Relaxed structures from a DFT study of C on N's site next to C on N's site in Si2N2O (Cmc21)

They can include metastable forms and reference structures, such as a clean host or a free molecule. Learned potentials proposed many of the starting structures, and made any amorphous part.

A periodic cell (C2N62O32Si64, charge -1, net moment 1 μB), relaxed in DD-r2SCAN (31.1% exact exchange):
160
Lattice="-4.4162 -8.2106 -9.6588 4.4162 8.2106 -9.6588 13.2486 2.7369 0" pbc="T T T"
N 1.937 -0.671 -17.651
N 6.354 2.061 -17.668
N 11.325 2.044 -17.633
O 8.834 1.14 -17.172
O 13.248 3.876 -17.133
Si 1.563 0.827 -16.899
Si 7.27 0.82 -16.916
Si 10.388 0.816 -16.897
Si 11.683 3.556 -16.895
N 6.902 0.675 -15.271
N 2.486 -2.045 -15.24
N 1.941 0.683 -15.236
N 10.767 0.682 -15.237
N 2.487 3.408 -15.234
N 6.354 3.405 -15.235
N 11.316 3.416 -15.231
O 8.851 -1.141 -14.892
O 0.003 -1.137 -14.78
O 4.431 1.597 -14.716
O 8.829 4.34 -14.727
Si 1.556 -0.818 -14.494
Si 7.285 -0.845 -14.496
Si 10.373 -0.825 -14.508
Si 2.872 1.909 -14.481
Si 6.006 1.888 -14.471
Si 11.695 1.91 -14.495
Si 7.263 4.645 -14.485
Si 10.392 4.652 -14.491
N 2.476 -3.41 -12.83
C 6.261 -3.437 -12.792
N 1.872 -0.684 -12.82
C 7.003 -0.715 -12.787
N 10.723 -0.672 -12.833
N 2.494 2.047 -12.818
N 11.372 2.047 -12.825
N 6.377 2.082 -12.814
N 6.894 4.808 -12.822
N 10.765 4.791 -12.829
N 15.168 7.509 -12.816
O -0.018 -4.324 -12.319
O 8.878 1.315 -12.251
O 4.415 3.883 -12.309
O 13.25 3.924 -12.29
O 8.837 6.617 -12.318
O 4.34 -1.51 -12.232
Si -1.587 -4.637 -12.08
Si 1.548 -4.643 -12.079
Si 2.811 -1.905 -12.06
Si 1.557 0.826 -12.067
Si 7.328 0.834 -12.054
Si 10.397 0.845 -12.074
Si 2.858 3.55 -12.068
Si 5.983 3.562 -12.072
Si 11.693 3.56 -12.08
Si 7.274 6.302 -12.074
Si 10.399 6.296 -12.084
Si 5.921 -1.838 -12.017
N -1.944 -4.798 -10.413
N 1.92 -4.798 -10.417
N 6.908 -4.807 -10.365
N 2.437 -2.081 -10.399
N 1.945 0.669 -10.406
N 6.947 0.724 -10.362
N 10.782 0.658 -10.413
N 2.484 3.404 -10.404
N 6.334 3.435 -10.399
N 11.299 3.402 -10.425
N 10.772 6.146 -10.426
N 6.905 6.163 -10.409
N 11.311 8.889 -10.424
N 15.188 8.878 -10.4
N 6.266 -2.022 -10.318
O -0.005 -6.616 -9.901
O 4.403 -3.907 -9.885
O 8.823 -1.155 -9.862
O -0.006 -1.121 -9.898
O 4.427 1.599 -9.882
O 8.824 4.343 -9.908
O 4.42 7.059 -9.885
O 13.251 7.069 -9.917
Si -1.566 -6.294 -9.66
Si 1.559 -6.299 -9.666
Si 2.844 -3.571 -9.654
Si 7.255 -0.808 -9.651
Si 10.382 -0.83 -9.654
Si 2.864 1.905 -9.653
Si 11.676 1.905 -9.666
Si 10.391 4.644 -9.678
Si 7.264 4.659 -9.657
Si 5.981 7.39 -9.655
Si 11.688 7.387 -9.678
Si 14.812 7.378 -9.655
Si 5.965 -3.554 -9.643
Si 1.556 -0.827 -9.65
Si 5.993 1.926 -9.647
Si 16.105 10.113 -9.635
N -1.936 -6.149 -7.996
N 2.477 -3.42 -7.989
N 6.337 -3.426 -7.972
N 1.932 -0.682 -7.988
N 6.904 -0.669 -7.97
N 10.768 -0.68 -7.99
N 11.312 2.049 -8.005
N 2.484 2.054 -7.99
N 6.349 2.072 -7.976
N 6.893 4.805 -7.992
N 10.771 4.787 -8.025
N 11.311 7.537 -8.028
N 15.176 7.524 -7.991
O 0.001 -4.342 -7.479
O 4.413 -1.598 -7.474
O 8.837 1.148 -7.469
O 4.41 3.885 -7.501
O 13.248 3.869 -7.493
O 8.835 6.61 -7.519
Si 11.682 3.552 -7.261
Si 10.404 6.295 -7.279
Si -1.562 -4.651 -7.24
Si 1.566 -4.661 -7.236
Si 2.852 -1.92 -7.24
Si 5.98 -1.911 -7.244
Si 1.56 0.821 -7.242
Si 7.272 0.832 -7.237
Si 10.398 0.821 -7.239
Si 2.853 3.558 -7.241
Si 5.97 3.571 -7.241
Si 7.278 6.304 -7.246
N 2.477 -2.062 -5.578
N 6.347 -2.054 -5.575
N 1.932 0.681 -5.579
N 6.905 0.691 -5.571
N 10.775 0.668 -5.575
N 2.506 3.42 -5.574
N 6.314 3.43 -5.572
N 11.295 3.393 -5.61
N 10.782 6.136 -5.645
O 8.8 4.321 -5.154
O 0.001 -1.13 -5.07
O 8.833 -1.139 -5.076
O 4.414 1.577 -5.06
Si 10.368 4.655 -4.89
Si 1.563 -0.822 -4.828
Si 7.271 -0.819 -4.834
Si 10.397 -0.832 -4.826
Si 2.854 1.916 -4.828
Si 5.972 1.919 -4.829
Si 11.683 1.916 -4.825
Si 7.259 4.658 -4.838
N 1.947 -0.671 -3.168
N 6.902 -0.675 -3.171
N 2.476 2.065 -3.166
N 6.347 2.066 -3.167
N 11.345 2.015 -3.148
O 8.839 1.137 -2.654
O 13.254 3.851 -2.642
Si 1.568 0.824 -2.413
Si 7.272 0.829 -2.423
Si 10.401 0.805 -2.407
Si 11.696 3.522 -2.375
N 1.935 0.678 -0.749

A periodic cell (C2N62O32Si64, charge +2), relaxed in r2SCAN:
160
Lattice="-4.4423 -8.2515 -9.7119 4.4423 8.2515 -9.7119 13.327 2.7505 0" pbc="T T T"
N 1.913 -0.714 -17.756
N 6.374 2.059 -17.745
N 11.389 2.07 -17.736
O 8.878 1.158 -17.228
O 13.332 3.911 -17.246
Si 1.575 0.816 -17.002
Si 7.308 0.816 -17.01
Si 10.451 0.832 -16.987
Si 11.775 3.565 -16.955
N 2.558 -2.076 -15.343
N 6.947 0.618 -15.309
N 1.96 0.678 -15.329
N 10.828 0.683 -15.316
N 2.521 3.437 -15.313
N 6.399 3.396 -15.319
N 11.42 3.424 -15.287
O 0.026 -1.197 -14.866
O 8.925 -1.2 -14.928
Si 7.341 -0.962 -14.75
O 4.461 1.571 -14.769
O 8.892 4.326 -14.829
Si 1.587 -0.837 -14.596
Si 10.474 -0.833 -14.586
Si 2.883 1.924 -14.565
Si 6.041 1.878 -14.573
Si 11.791 1.901 -14.572
Si 7.324 4.662 -14.598
Si 10.461 4.66 -14.56
C 6.992 -1.663 -13.062
C 6.686 -3.048 -13.002
N 2.48 -3.411 -12.876
N 1.899 -0.668 -12.908
N 10.748 -0.692 -12.888
N 11.433 2.038 -12.897
N 2.511 2.091 -12.889
N 6.377 2.085 -12.892
N 6.94 4.819 -12.923
N 10.809 4.8 -12.886
N 15.277 7.623 -12.898
O -0.033 -4.299 -12.397
O 13.331 3.953 -12.422
O 8.878 6.651 -12.378
O 4.344 -1.459 -12.256
O 4.412 3.98 -12.276
Si 1.562 0.851 -12.151
O 8.902 1.308 -12.238
Si 5.96 3.627 -12.211
Si 11.778 3.571 -12.168
Si 7.311 6.323 -12.154
Si 10.455 6.328 -12.155
Si -1.595 -4.674 -12.141
Si 1.532 -4.659 -12.13
Si 2.761 -1.902 -12.108
Si 10.492 0.833 -12.122
Si 2.825 3.609 -12.127
Si 5.806 -1.825 -11.784
Si 7.453 1.617 -11.671
N 6.643 3.198 -10.612
N -1.952 -4.849 -10.468
N 1.902 -4.812 -10.457
N 10.844 0.648 -10.46
N 1.928 0.685 -10.472
N 11.416 3.396 -10.504
N 2.463 3.45 -10.462
N 6.891 6.098 -10.489
N 10.842 6.181 -10.491
N 11.385 8.953 -10.481
N 15.249 8.969 -10.47
N 6.932 -4.784 -10.427
N 2.465 -2.075 -10.439
N 6.918 0.644 -10.391
N 6.289 -2.052 -10.222
O 0 -6.684 -9.964
O 4.413 -3.927 -9.961
O 0.01 -1.18 -9.976
O 8.887 -1.183 -9.969
O 4.406 1.655 -9.97
O 8.932 4.312 -10.047
O 4.426 7.097 -9.987
O 13.327 7.113 -9.99
Si 10.505 4.649 -9.786
Si 11.762 7.441 -9.759
Si -1.565 -6.356 -9.709
Si 1.561 -6.335 -9.711
Si 2.835 -3.588 -9.697
Si 10.468 -0.858 -9.703
Si 1.56 -0.819 -9.695
Si 2.815 1.945 -9.71
Si 11.775 1.895 -9.729
Si 7.386 4.626 -9.745
Si 6.001 7.388 -9.721
Si 14.883 7.454 -9.711
Si 16.193 10.179 -9.697
Si 5.962 -3.63 -9.592
Si 7.357 -0.844 -9.615
Si 5.946 1.85 -9.613
N 11.409 2.042 -8.065
N 6.958 4.765 -8.085
N 10.835 4.78 -8.126
N 11.381 7.581 -8.095
N -1.932 -6.199 -8.037
N 2.506 -3.439 -8.021
N 1.945 -0.676 -8.032
N 6.99 -0.69 -7.959
N 10.812 -0.699 -8.029
N 6.354 2.046 -7.986
N 2.506 2.078 -8.032
N 15.267 7.579 -8.039
N 6.349 -3.465 -7.946
O 8.861 6.623 -7.686
O 13.343 3.918 -7.575
O 0.001 -4.343 -7.529
O 4.448 -1.575 -7.526
O 8.895 1.193 -7.55
O 4.455 3.925 -7.542
Si 10.433 6.31 -7.457
Si 11.779 3.564 -7.356
Si -1.568 -4.684 -7.28
Si 1.567 -4.682 -7.279
Si 2.875 -1.918 -7.284
Si 1.579 0.835 -7.28
Si 10.466 0.828 -7.291
Si 2.88 3.592 -7.286
Si 6.014 3.581 -7.26
Si 7.311 6.303 -7.327
Si 6.008 -1.922 -7.234
Si 7.346 0.831 -7.231
N 10.812 6.143 -5.828
N 11.401 3.416 -5.69
N 2.492 -2.075 -5.615
N 6.378 -2.064 -5.571
N 1.937 0.685 -5.606
N 6.978 0.697 -5.57
N 10.821 0.696 -5.612
N 2.542 3.44 -5.605
N 6.425 3.443 -5.6
O -0.012 -1.156 -5.056
O 8.896 -1.17 -5.099
O 4.459 1.594 -5.13
Si 10.518 4.686 -5
Si 1.567 -0.831 -4.857
Si 10.463 -0.819 -4.86
Si 2.889 1.918 -4.862
Si 11.744 1.943 -4.862
O 8.94 4.343 -4.92
Si 7.33 -0.831 -4.836
Si 6.021 1.93 -4.845
Si 7.341 4.681 -4.826
N 1.944 -0.689 -3.184
N 6.944 -0.676 -3.174
N 2.513 2.064 -3.188
N 6.354 2.088 -3.172
N 11.31 2.185 -3.192
O 8.862 1.19 -2.698
O 13.348 3.911 -2.639
Si 1.603 0.818 -2.424
Si 7.297 0.848 -2.437
Si 10.428 0.88 -2.432
Si 11.787 3.625 -2.368
N 1.968 0.64 -0.756

A periodic cell (C2N62O32Si64, net moment 2 μB), relaxed in r2SCAN:
160
Lattice="-4.4423 -8.2515 -9.7119 4.4423 8.2515 -9.7119 13.327 2.7505 0" pbc="T T T"
N 6.376 2.074 -17.763
N 1.939 -0.678 -17.746
N 11.399 2.051 -17.723
O 8.882 1.165 -17.262
O 13.328 3.914 -17.239
Si 1.572 0.833 -16.993
Si 7.309 0.834 -17.022
Si 10.446 0.822 -16.988
Si 11.761 3.572 -16.981
N 6.945 0.683 -15.352
N 2.508 -2.053 -15.321
N 1.942 0.687 -15.318
N 10.812 0.684 -15.312
N 2.511 3.428 -15.316
N 6.383 3.432 -15.322
N 11.39 3.434 -15.309
O -0.003 -1.167 -14.863
O 8.903 -1.19 -14.875
O 4.455 1.584 -14.805
O 8.882 4.337 -14.816
Si 1.558 -0.824 -14.575
Si 7.329 -0.847 -14.638
Si 10.46 -0.834 -14.572
Si 2.883 1.917 -14.562
Si 6.029 1.917 -14.567
Si 11.762 1.918 -14.572
Si 7.312 4.673 -14.566
Si 10.452 4.673 -14.565
C 6.289 -3.477 -12.863
N 2.521 -3.426 -12.894
N 1.879 -0.687 -12.891
C 6.979 -0.682 -12.874
N 10.806 -0.684 -12.891
N 2.516 2.054 -12.887
N 6.393 2.088 -12.887
N 11.435 2.06 -12.891
N 6.941 4.825 -12.891
N 10.817 4.814 -12.892
N 15.245 7.543 -12.884
O 0 -4.326 -12.391
O 4.432 3.92 -12.39
O 13.326 3.956 -12.375
O 8.886 6.667 -12.4
O 4.379 -1.466 -12.324
O 8.931 1.257 -12.346
Si -1.571 -4.668 -12.138
Si 1.573 -4.664 -12.142
Si 2.828 -1.903 -12.13
Si 1.561 0.834 -12.134
Si 10.484 0.839 -12.134
Si 7.366 0.906 -12.09
Si 2.867 3.568 -12.134
Si 6.001 3.596 -12.133
Si 11.764 3.583 -12.143
Si 7.318 6.335 -12.139
Si 10.455 6.331 -12.147
Si 5.919 -1.905 -12.044
N -1.942 -4.822 -10.465
N 1.94 -4.817 -10.47
N 2.479 -2.079 -10.458
N 1.945 0.676 -10.462
N 10.842 0.667 -10.464
N 2.505 3.424 -10.458
N 6.364 3.449 -10.456
N 11.38 3.421 -10.475
N 6.954 6.192 -10.463
N 10.82 6.179 -10.475
N 11.39 8.936 -10.474
N 15.267 8.922 -10.452
N 6.963 -4.837 -10.42
N 6.338 -2.043 -10.38
N 6.985 0.731 -10.413
O -0.002 -6.663 -9.973
O 4.446 -3.919 -9.962
O 0.001 -1.153 -9.963
O 8.877 -1.16 -9.964
O 4.449 1.583 -9.95
O 8.877 4.335 -9.971
O 4.447 7.07 -9.951
O 13.326 7.08 -9.977
Si -1.57 -6.331 -9.711
Si 1.568 -6.329 -9.723
Si 2.873 -3.584 -9.709
Si 6.016 -3.589 -9.682
Si 1.568 -0.83 -9.703
Si 7.312 -0.805 -9.684
Si 10.45 -0.835 -9.709
Si 2.877 1.913 -9.706
Si 6.012 1.941 -9.686
Si 11.757 1.915 -9.715
Si 7.311 4.679 -9.708
Si 10.449 4.662 -9.731
Si 6.015 7.422 -9.708
Si 11.757 7.42 -9.731
Si 14.893 7.41 -9.705
Si 16.205 10.15 -9.683
N 10.825 4.806 -8.063
N 11.387 7.572 -8.063
N -1.934 -6.184 -8.036
N 2.509 -3.435 -8.034
N 6.376 -3.444 -8.008
N 1.94 -0.685 -8.031
N 6.958 -0.674 -8.007
N 10.814 -0.69 -8.032
N 2.508 2.063 -8.031
N 6.373 2.08 -8.012
N 11.392 2.054 -8.045
N 6.942 4.824 -8.033
N 15.25 7.558 -8.028
O 4.434 3.926 -7.551
O 8.883 6.662 -7.566
O 0 -4.334 -7.532
O 4.446 -1.586 -7.533
O 8.888 1.177 -7.526
O 13.329 3.91 -7.544
Si -1.57 -4.672 -7.28
Si 1.57 -4.67 -7.285
Si 2.877 -1.922 -7.281
Si 6.015 -1.919 -7.274
Si 1.57 0.828 -7.281
Si 7.319 0.843 -7.268
Si 10.455 0.826 -7.28
Si 2.871 3.577 -7.282
Si 6 3.593 -7.275
Si 11.759 3.568 -7.303
Si 7.316 6.336 -7.286
Si 10.454 6.324 -7.331
N 10.828 6.17 -5.671
N 2.506 -2.066 -5.607
N 6.375 -2.062 -5.598
N 1.935 0.687 -5.606
N 6.956 0.696 -5.594
N 10.826 0.673 -5.604
N 2.526 3.435 -5.603
N 6.343 3.449 -5.596
N 11.378 3.412 -5.637
O 8.851 4.324 -5.193
O 0.003 -1.158 -5.112
O 8.884 -1.167 -5.116
O 4.443 1.567 -5.098
Si 1.571 -0.828 -4.855
Si 7.317 -0.825 -4.855
Si 10.453 -0.839 -4.853
Si 2.877 1.918 -4.853
Si 6.007 1.926 -4.851
Si 11.758 1.914 -4.855
Si 7.301 4.68 -4.866
Si 10.422 4.659 -4.926
N 1.942 -0.679 -3.181
N 6.952 -0.681 -3.18
N 11.425 2.016 -3.164
N 2.508 2.071 -3.179
N 6.384 2.075 -3.18
O 8.893 1.166 -2.677
O 13.332 3.909 -2.671
Si 1.579 0.831 -2.425
Si 7.32 0.834 -2.433
Si 10.458 0.805 -2.418
Si 11.779 3.522 -2.386
N 1.937 0.682 -0.75

A periodic cell (C2N62O32Si64, charge -1, net moment 1 μB), relaxed in r2SCAN:
160
Lattice="-4.4423 -8.2515 -9.7119 4.4423 8.2515 -9.7119 13.327 2.7505 0" pbc="T T T"
N 6.383 2.07 -17.763
N 1.94 -0.678 -17.744
N 11.399 2.053 -17.727
O 8.886 1.162 -17.274
O 13.326 3.914 -17.236
Si 1.57 0.832 -16.99
Si 7.313 0.826 -17.011
Si 10.448 0.823 -16.991
Si 11.754 3.576 -16.988
N 6.949 0.68 -15.353
N 2.509 -2.054 -15.321
N 1.944 0.688 -15.316
N 10.819 0.686 -15.317
N 2.509 3.427 -15.314
N 6.383 3.425 -15.316
N 11.39 3.434 -15.313
O 8.898 -1.168 -14.954
O 0.001 -1.162 -14.873
O 4.457 1.588 -14.802
O 8.882 4.343 -14.818
Si 7.319 -0.853 -14.586
Si 1.561 -0.825 -14.573
Si 10.433 -0.832 -14.583
Si 2.889 1.916 -14.559
Si 6.039 1.898 -14.552
Si 11.765 1.917 -14.575
Si 7.309 4.667 -14.564
Si 10.452 4.673 -14.57
N 2.5 -3.428 -12.898
C 6.301 -3.445 -12.859
N 1.869 -0.691 -12.888
C 7.012 -0.703 -12.864
N 10.785 -0.68 -12.898
N 2.515 2.055 -12.885
N 6.411 2.086 -12.883
N 11.448 2.055 -12.893
N 6.944 4.827 -12.889
N 10.82 4.812 -12.897
N 15.253 7.546 -12.883
O -0.015 -4.329 -12.392
O 4.442 3.915 -12.387
O 13.328 3.963 -12.366
O 8.89 6.664 -12.394
O 4.36 -1.485 -12.312
O 8.936 1.325 -12.327
Si -1.591 -4.662 -12.143
Si 1.56 -4.664 -12.144
Si 2.827 -1.911 -12.127
Si 5.941 -1.865 -12.086
Si 1.563 0.831 -12.133
Si 7.379 0.848 -12.111
Si 10.466 0.848 -12.138
Si 2.876 3.569 -12.134
Si 6.016 3.58 -12.137
Si 11.764 3.579 -12.145
Si 7.32 6.333 -12.139
Si 10.46 6.328 -12.149
N -1.948 -4.821 -10.466
N 1.927 -4.819 -10.471
N 2.46 -2.089 -10.454
N 1.948 0.675 -10.46
N 10.841 0.663 -10.466
N 2.508 3.425 -10.458
N 11.373 3.419 -10.479
N 6.365 3.452 -10.454
N 6.954 6.193 -10.463
N 10.829 6.178 -10.48
N 11.387 8.935 -10.478
N 15.27 8.927 -10.454
N 6.961 -4.825 -10.419
N 6.296 -2.026 -10.374
N 6.998 0.731 -10.413
O -0.003 -6.665 -9.965
O -0.005 -1.144 -9.96
O 8.877 4.345 -9.972
O 13.33 7.086 -9.98
O 4.431 -3.941 -9.944
O 8.873 -1.175 -9.933
O 4.453 1.588 -9.945
O 4.447 7.074 -9.947
Si -1.573 -6.329 -9.711
Si 1.568 -6.331 -9.72
Si 2.865 -3.589 -9.707
Si 6.002 -3.572 -9.698
Si 1.564 -0.832 -9.702
Si 7.298 -0.814 -9.7
Si 10.441 -0.837 -9.706
Si 2.882 1.913 -9.705
Si 6.025 1.934 -9.696
Si 11.749 1.913 -9.716
Si 7.309 4.679 -9.708
Si 10.451 4.664 -9.731
Si 6.014 7.423 -9.706
Si 11.759 7.421 -9.731
Si 14.899 7.415 -9.708
Si 16.203 10.166 -9.69
N 10.826 4.808 -8.067
N 11.385 7.572 -8.069
N -1.939 -6.183 -8.036
N 2.499 -3.438 -8.03
N 6.369 -3.443 -8.014
N 1.936 -0.686 -8.029
N 6.953 -0.674 -8.01
N 10.821 -0.687 -8.03
N 2.506 2.063 -8.031
N 6.378 2.08 -8.016
N 11.387 2.057 -8.045
N 6.94 4.825 -8.033
N 15.258 7.56 -8.032
O 8.884 6.66 -7.576
O 0 -4.344 -7.529
O 4.439 -1.587 -7.523
O 8.889 1.172 -7.519
O 4.436 3.921 -7.547
O 13.326 3.906 -7.543
Si -1.57 -4.673 -7.278
Si 1.572 -4.681 -7.277
Si 2.871 -1.927 -7.279
Si 6.014 -1.919 -7.282
Si 1.567 0.827 -7.28
Si 7.318 0.839 -7.274
Si 10.458 0.827 -7.276
Si 2.871 3.577 -7.28
Si 6.003 3.59 -7.277
Si 11.751 3.572 -7.296
Si 7.321 6.336 -7.284
Si 10.459 6.325 -7.32
N 10.832 6.169 -5.677
N 2.499 -2.07 -5.606
N 6.377 -2.063 -5.602
N 1.937 0.686 -5.607
N 6.954 0.696 -5.597
N 10.832 0.674 -5.602
N 2.524 3.438 -5.601
N 6.347 3.449 -5.599
N 11.37 3.414 -5.636
O 8.856 4.33 -5.198
O 0.002 -1.154 -5.107
O 8.886 -1.162 -5.111
O 4.44 1.571 -5.098
Si 1.571 -0.828 -4.853
Si 7.316 -0.825 -4.859
Si 10.458 -0.836 -4.85
Si 2.872 1.923 -4.853
Si 6.007 1.928 -4.854
Si 7.311 4.679 -4.864
Si 10.433 4.678 -4.898
Si 11.755 1.926 -4.848
N 1.954 -0.679 -3.183
N 6.951 -0.681 -3.185
N 11.422 2.026 -3.162
N 2.5 2.071 -3.179
N 6.378 2.073 -3.181
O 8.892 1.158 -2.678
O 13.336 3.879 -2.66
Si 1.576 0.826 -2.424
Si 7.319 0.835 -2.435
Si 10.464 0.815 -2.421
Si 11.76 3.558 -2.395
N 1.943 0.68 -0.749
